{"formula": "ScGaN2", "sg": "P3m1, #156", "xc": "PET-MAD-S 1.6 (machine-learned potential)", "lowest zone-center optical phonon frequency (negative if imaginary) [1/cm]": 150.2}
{"formula": "ScInGaN3", "sg": "P3m1, #156", "case": "at 12 GPa", "xc": "r²SCAN", "lowest zone-center optical phonon frequency (negative if imaginary) [1/cm]": 124.3, "κl,avg (300 K) [W/mK]": 12.43, "κL perpendicular to c at room temperature [W/mK]": 12.70, "phonon thermal conductivity along the c-axis at room temperature [W/mK]": 11.91, "isotropic average of the lattice thermal conductivity tensor at room temperature in the absence of isotopic disorder [W/mK]": 12.49}
{"formula": "Ag5Cu3", "sg": "P4/mmm, #123", "xc": "GGA-PBEsol", "lowest zone-center optical phonon frequency (negative if imaginary) [1/cm]": 52.72}
{"formula": "HP1-silicon disulfide", "sg": "P2_1/c, #14", "case": "at 8 GPa", "xc": "r2SCAN+D3(BJ)", "lowest zone-center optical phonon frequency (negative if imaginary) [1/cm]": 106.7}
{"formula": "Li2CsCl3", "sg": "Immm, #71", "case": "on the lattice of Li2TlCl3", "xc": "r²SCAN", "lowest zone-center optical phonon frequency (negative if imaginary) [1/cm]": 32.92}
{"formula": "Li2Al", "sg": "Cmmm, #65", "xc": "r²SCAN", "lowest zone-center optical phonon frequency (negative if imaginary) [1/cm]": 106.2}
{"formula": "CsScS2", "sg": "P-3m1", "xc": "LDA", "lowest zone-center optical phonon frequency (negative if imaginary) [1/cm]": 64.27}
{"formula": "Ta5Mn", "sg": "P4/mmm, #123", "xc": "HSEsol", "lowest zone-center optical phonon frequency (negative if imaginary) [1/cm]": 70.45}